Computed values

At the HSE level, Sn substituting for In in La3RhAg2In3 [P31m] (1 in 9) shows a substitution energy E_sub of -0.51 eV.

According to HSE, beta-cobalt(II) pyroarsenate(110) surface (5.0-Å-thick slab) has a computed E_g of 3.77 eV.

At the r2SCAN+D3(BJ)-ATM level, a neutral chlorine vacancy in a sheet of Ag1 Br1 Cl1 (36 atoms per supercell, pure elements as reference) (remark: doubtful: it includes the strain energy of another functional's geometry) shows a formation energy of 0.98 eV.

At the r²SCAN level, Cu13 Zn3 [P-6m2] shows a cell length a of 5.108 Å and a unit-cell edge length c of 8.342 Å.

At the GGA-PBEsol level, O3 Pt1 Sr1(110) surface [Cmcm] (12.2-Å-thick slab) shows a surface energy γ of 1.50 J/m2.

At the HSE level, the (110) surface of MgAg8Sn2 [C2/m] (7.9 Å film) (remark: doubtful: it includes the strain energy of another functional's geometry) shows a surface energy γ of 0.88 J/m2.

At the DFT-LDA level, the (100) surface of Sc5GeTe4 [I4/m] (9.1 Å film) shows a workfunction of 3.60 eV.

According to DFT-LDA, Al9 Nb2 Ta1(100) surface [C2/m] (4.3-Å-thick slab) has a computed E_g of 0.00 eV.

According to HSEsol, a sheet of HgTeSe2 [C2/m] (2 layers) has a VBM depth below vacuum of 5.34 eV.

At the HSE level, neutral rhodium on the iridium site in Ir4 Rh5 [I4/mmm] (27-atom supercell, Rh-rich conditions) (remark: doubtful: it includes the strain energy of another functional's geometry) shows a formation energy of -0.03 eV.

At the GGA-PBEsol level, an aluminum substitutional on nickel (site 2 of 3) in Fe3 Ni5 Pt2 [P4/mmm] (5% Al doping) shows an electronic DOS in a window of about ±0.4 eV centered on the Fermi energy of 1.063 states/eV per atom, a spin polarization near the Fermi level of -38.11 %, a net spin magnetic moment per cell of 44.58 Bohr magnetons and a maximum local spin moment of 2.737 Bohr magnetons.

At the HSE level, a zirconium substitutional on titanium in Si3 Ti2 [P63/mmc] (1 in every 16 substituted) shows an electronic DOS in a window of about ±0.4 eV centered on the Fermi energy of 0.369 states/eV per atom.

At the mBEEF level, a tantalum substitutional on arsenic in As1 Cu3 S4 [P-43m] (1 in every 4 substituted) (remark: doubtful: it includes the strain energy of another functional's geometry) shows a substitution energy E_sub of -2.76 eV.

At the PET-OMAD-S (machine-learned potential) level, ordered Zn0.5Hg0.5Se0.5Te0.5 [C2] shows a G_H of 17.82 GPa, an E_Hill of 47.47 GPa, a highest Gamma-point phonon wavenumber of the calculated cell of 208.8 cm-1, a ΔH_mix relative to Hg2SeTe (I-42m) and Zn2SeTe (I-42m) of 6.986 meV/atom, a Poisson's ratio ν_H in the Hill approximation of 0.332 and a longitudinal wave velocity of the polycrystalline aggregate of 3.185 km/s.

According to PBEsol+SOC, Mn1 Pd1 Te2 [R3m] has a net magnetization of 0.90 μB/atom.

At the HSE level, a neutral hafnium vacancy (site 1 of 2) in C1 Hf3 N4 Zr2 [C2/m] (30 atoms per supercell, pure elements as reference) (remark: doubtful: it includes the strain energy of another functional's geometry) shows a formation energy of 2.46 eV.

According to GGA-PBEsol, Ba2AgIn3Sn4 [C222] has an electronic DOS in a window of about ±0.4 eV centered on the Fermi energy of 0.372 states/eV per atom.

At the r²SCAN level, an indium substitutional on tellurium in rubidium hexachlorotellurate(IV) [I4/m] (1 in every 4 substituted) (remark: doubtful: the moment doesn't fit the electron count, so bands are partly filled on this k-mesh) shows a net spin magnetic moment per cell of 0.747 Bohr magnetons and a maximum local spin moment of 0.046 Bohr magnetons.

According to MACE-MPA-0 (machine-learned potential), a neutral antimony interstitial in Al6 As5 Sb1 [R3] (48 atoms per supercell, pure elements as reference) has a formation energy of 3.08 eV.

According to GGA-PBEsol, Ag1 Cu4 Ni1 Pt2 [Pmm2] has a longitudinal wave velocity of the polycrystalline aggregate of 4.548 km/s, a speed of sound (shear waves, polycrystal) of 2.119 km/s and a θ_D from elastic constants of 302.8 K.

At the HISS level, Ge3N4 [P31c] shows a computed max. energy gap near E_F of 5.076 eV and a computed energy gap between occupied and unoccupied states of 5.076 eV.

At the GGA-PBEsol level, Te substituting for Bi in MgBi2O6 [P42/mnm] (1 in 8) shows a substitution energy E_sub of -1.24 eV.

At the HSE level, a mercury substitutional on zinc (site 3 of 3) in Cd3 S4 Te2 Zn3 [P3m1] (1 in every 12 substituted) shows a computed max. energy gap near E_F of 1.050 eV and a computed energy gap between occupied and unoccupied states of 1.050 eV.

According to GGA-PBEsol, Bi1 In1 Rh1 [F-43m] has a volume per atom of 22.4 A^3/atom.